Simulation summary

CaRe2Ge2 (I4/mmm)
functional: r²SCAN
volume: 18 Å³ per atom

orthorhombic GdAgO3 (Pbcm)
functional: r²SCAN
volume: 14 Å³ per atom

tetragonal Y5PdAu4Ga30 (P4/m)
functional: r²SCAN
volume: 19 Å³ per atom

tetragonal CuAu2TaTe4 (P-42m)
functional: r2SCAN+rVV10
volume: 28 Å³ per atom

rhombohedral ScNbTe3 (R3m)
functional: GGA-PBEsol
volume: 26 Å³ per atom

rhombohedral SbCl3 (R-3c)
functional: r²SCAN
volume: 29 Å³ per atom

Sc3Ni2Os4 (I41/amd)
functional: r²SCAN
volume: 16 Å³ per atom

monoclinic CuHg3O4 (C2/c)
functional: r2SCAN+U
volume: 14 Å³ per atom

Hg2Zn3S5 (C2)
functional: r2SCANh
volume: 22 Å³ per atom

tetragonal Ta3V3C (I4_1/amd)
functional: r²SCAN
volume: 14 Å³ per atom

trigonal Sr6Ni5O15 (P321)
functional: r2SCAN+U
volume: 12 Å³ per atom

tetragonal LaCuTe2 (I-42d)
functional: r²SCAN
volume: 29 Å³ per atom

monoclinic Ra2ZrSi2O8 (C2/m)
functional: r²SCAN
volume: 17 Å³ per atom

TbScSe2 (Fd-3m)
functional: r²SCAN
volume: 22 Å³ per atom

tetragonal Sc4GaGe3O4 (P-42m)
functional: r²SCAN
volume: 16 Å³ per atom

orthorhombic MgZnO2 (Pnma)
functional: r2SCAN+rVV10
volume: 10 Å³ per atom